First-principles data

We ran r²SCAN on TiTcO4 (space group I41md) and found that its maximum magnetic moment on an individual atom is 1.58 Bohr magnetons, its μ_0M_s is 0.00 T and its FM stabilisation energy against the most favourable competing order is -99 meV per magnetic atom.

We ran r²SCAN on Rb₂ThIrO₆ (space group No. 186) (remark: the magnetic order is undecided) and found that its maximum magnetic moment on an individual atom is 1.13 Bohr magnetons and its μ_0M_s is 0.00 T.